amorphous ternary oxide containing gallium and zinc in a mole ratio of 2 to 1, metal with a share of the trapped electrons at an O vacancy holding one H (charge -1; with two electrons trapped on metals) by HSE06 on r2SCAN geometries (remark: such values missed their lab check; a learned potential made the glass; some sites may ionize in a larger cell; some sites include a lasting rearrangement of the glass) -> size of the quadrupole coupling C_Q of ⁶⁷Zn (mean over 11 sites where that is Zn) 25.8 MHz, size of the quadrupole coupling C_Q of ⁶⁷Zn (lowest of 11 sites where that is Zn) 13.5 MHz, size of the quadrupole coupling C_Q of ⁶⁷Zn (highest of 11 sites where that is Zn) 45.3 MHz, scatter (1σ) of the size of the quadrupole coupling C_Q of ⁶⁷Zn (over 11 sites where that is Zn) 10.9 MHz, size of the quadrupole coupling C_Q of ⁷¹Ga (mean over 40 sites where that is Ga) 25.8 MHz, size of the quadrupole coupling C_Q of ⁷¹Ga (lowest of 40 sites where that is Ga) 12.2 MHz